According to HSE06, the lanthanum scandium silicide LaSc₂Si₄ (Immm, No. 71) has an electronic DOS in a window of about ±0.2 eV centered on the Fermi energy of 0.306 states/eV per atom.

According to r2SCAN-L, In2CoNiSn2 (R3m) has an electronic DOS in a window of about ±0.2 eV centered on the Fermi energy of 0.575 states/eV per atom.